DFT results

melt-quenched amorphous Ti<sub>17.3</sub>Ta<sub>9.8</sub>Al<sub>5.5</sub>O<sub>67.4</sub> was studied in r2SCAN+rVV10 (remark: a learned potential made the glass; this method failed its lab check; its conductivities tend to be low), where its Allen-Feldman thermal conductivity (100 K) equals 0.401 W/(m K), its Allen-Feldman thermal conductivity (150 K) equals 0.583 W/(m K), its Allen-Feldman thermal conductivity (200 K) equals 0.721 W/(m K), its Allen-Feldman thermal conductivity (250 K) equals 0.823 W/(m K), its Allen-Feldman thermal conductivity (400 K) equals 0.997 W/(m K) and its Allen-Feldman thermal conductivity (500 K) equals 1.05 W/(m K).

Within DFT-HSE06, amorphous As29Si13Ge5S53 (remark: a learned potential made the glass) is found to have a theoretical gap without tail states of 2.658 eV.